| Compound | Symmetry | Method | Unscreened plasma energy of free electrons [eV] | Least unscreened plasma energy over polarisations [eV] | Lowest plasmon [eV] | Sunlight absorbed by an opaque piece [%] | Daylight through a 10 nm film [%] | Width of hyperbolic range [eV] |
|---|---|---|---|---|---|---|---|---|
| YOsPO | P4/nmm | r²SCAN | 3.19 | 0.43 | 17.86 | 62 | 30 | 0.49 |